DFT results

Ca2LaNbO6 (Pc) by DFT (LDA) => computed widest gap near the Fermi level 3.454 eV, computed gap between filled and empty levels 3.454 eV
MgB4 (Pnma), Y substituting for Mg, 1 in 8 by hybrid DFT (HSE06) => computed widest gap near the Fermi level 0.223 eV, computed gap between filled and empty levels 0.000 eV
Ca6TiO8 (Fm-3m), neutral Ca vacancy, 30-atom cell by revPBE0 => computed widest gap near the Fermi level 3.468 eV, computed gap between filled and empty levels 1.205 eV, net spin moment of the cell 2 μB, largest spin moment on one atom 0.445 μB
titanite-type CaGe2O5 (C2/c), C_Ge (6-fold site), 1 in 8 by hybrid DFT (HSE06) => computed widest gap near the Fermi level 4.109 eV, computed gap between filled and empty levels 4.109 eV
Ag2ZnGeSe4 (I-4) by hybrid DFT (HSE06) => computed widest gap near the Fermi level 1.279 eV, computed gap between filled and empty levels 1.279 eV
Sc3GaAl2N6 (P-3m1) by hybrid DFT (HSE06) => computed widest gap near the Fermi level 2.115 eV, computed gap between filled and empty levels 2.115 eV
Mg3Cd3Se4Te2 (P1) by hybrid DFT (HSE06) => computed widest gap near the Fermi level 1.794 eV, computed gap between filled and empty levels 1.794 eV
Cd6SSe2Te3 (C222), I_Se, 1 in 4 by hybrid DFT (HSE06) => computed widest gap near the Fermi level 1.303 eV, computed gap between filled and empty levels 0.000 eV